compound; space group; system; lab value; theory; remark; result
RaBaNi2O6; P-6m2; -; -; r²SCAN+U; -; ΔEf -1.84 eV atom⁻¹
PbPtF4; No. 140; -; -; r²SCAN+rVV10; -; mean atomic volume 15.7 Å^3/atom
PtSc6Cl10; C2/m; -; -; r²SCAN+rVV10; -; "maximum atomic magnetic moment μ_max 0.55 Bohr magnetons; μ0M 0.04 T; magnitude of the spin polarization at the Fermi level 55 %; FM stabilisation energy against the most favourable competing order 11 meV per magnetic atom"
RbTlF2; No. 59; -; -; r2SCAN; -; "density 6.23 g/cm3; E_compound − E_competing phases 40 meV atom⁻¹; cohesive energy per atom 3.48 eV atom⁻¹"
LiTaMoO6; No. 146; -; -; r2SCAN; -; ΔEf -2.53 eV atom⁻¹
Ti4GaN2H; No. 156; -; -; isotropic Eliashberg theory in PBEsol; -; Tc (isotropic Migdal–Eliashberg) 0.0 K
ThBiPo; Pnma; -; -; r²SCAN+rVV10; -; magnetization M 0.00 μ_B/atom
hexagonal ScRuSi; -; -; -; r2SCAN; -; "density 6.28 g/cm3; E_compound − E_competing phases -103 meV atom⁻¹; cohesive energy per atom 5.97 eV atom⁻¹; density of states at the Fermi energy 0.21 per eV per atom"
Na2SrZnSb2; Pmc21; temperature: 300; -; r2SCAN; -; "largest eigenvalue of κ_lat (r2SCAN, phonon BTE, T = 300 K) 0.78 W/(m·K); 300 K lattice thermal conductivity (LTC) in the lowest-κ direction from r2SCAN Boltzmann transport calculations 0.40 W/(m·K); κL anisotropy (max/min) at 300 K from the r²SCAN phonon BTE 1.97; isotope-pure κph at T = 300 K, averaged over directions (BTE, r2SCAN) 0.58 W/(m·K); r2SCAN average phonon linewidth-to-frequency ratio at 300 K 5.3 %; wave-like tunneling fraction of the lattice thermal conductivity at 300 K calculated with r2SCAN 31 %"
Y5In3; No. 193; -; -; r2SCAN; -; "density 5.57 g/cm3; E_compound − E_competing phases 21 meV atom⁻¹; cohesive energy per atom 4.01 eV atom⁻¹; density of states at the Fermi energy 1.19 per eV per atom"
TiGeO4; No. 13; -; -; r2SCAN; without LO-TO splitting; top zone-centre optical mode 808 cm^-1
Ba3Cu2(CN2)N2; No. 115; -; -; r2SCAN; -; mean atomic volume 18.6 Å^3/atom
rubidium thiocyanate; No. 8; -; -; r²SCAN+rVV10; -; mean atomic volume 23.0 Å^3/atom
PbLaBS4; No. 4; -; -; r2SCAN; -; "density 5.09 g/cm3; cohesive energy per atom 4.80 eV atom⁻¹"
bismoclite (bismuth oxychloride); -; -; -; r²SCAN+rVV10; -; "frequency of the softest optical mode at the Brillouin-zone center 70 cm^-1; highest Γ-point phonon frequency including LO–TO splitting 542 cm^-1"
germanium nitride; No. 220; -; Ge3N4 (phase not stated): formation enthalpy = -15.1 kcal/mol (298 K); PBEsol; -; ΔEf -0.11 eV atom⁻¹
ThV2O6(SeO3); Pbcm; -; -; r2SCAN; -; "electronic part of the relative permittivity (εel) 4.45; frequency of the lowest-lying optical mode 43 cm^-1; highest Γ-point phonon frequency including LO–TO splitting 1036 cm^-1; maximum principal-axis Born charge Z* for V 5.99 e; maximum principal refractive index n_max 2.16"
Ba2Mg3MnSb4; P3m1; -; -; r²SCAN+rVV10; -; me* 0.71 mₑ
TaRhGe; No. 62; -; -; PBE; -; ΔEf -0.54 eV atom⁻¹
ZnBe(SeCN)4; No. 4; -; -; DD-RSH-CAM with spin-orbit coupling; -; calculated band gap Eg 6.12 eV
Ba2P7I; P21/m; -; -; r²SCAN+rVV10; -; "density 3.87 g/cm3; E_compound − E_competing phases -34 meV atom⁻¹; cohesive energy per atom 3.95 eV atom⁻¹"
Li3FeMoO5; No. 2; -; -; r2SCAN; -; "maximum atomic magnetic moment μ_max 3.69 Bohr magnetons; μ0M 0.52 T"
BaCdTi2O6; No. 26; -; -; r2SCAN; -; calculated band gap Eg 3.00 eV
vacancy-ordered double perovskite Rb2PdBr6; Fm-3m; -; -; an independent-particle absorption spectrum (r²SCAN, shifted to HSE06's gap); by direct transitions alone, 0.61 eV above the indirect gap; optical absorption edge taken at α = 1 μm⁻¹ 1.86 eV